Fe2Be17 in R-3m (compare: mixture) was studied in PBEsol against the same mixture relaxed again, where its PBEsol energy relative to the mixture of competing phases equals -23 meV per atom.
NiZn3 in Pm-3m (compare: mixture) was studied in PBEsol against the same mixture relaxed again, where its PBEsol energy relative to the mixture of competing phases equals 39 meV per atom.
Within PBEsol against the same mixture relaxed again, Ag4PtSe3 in P21/c (compare: mixture) is found to have a PBEsol energy relative to the mixture of competing phases of 69 meV per atom.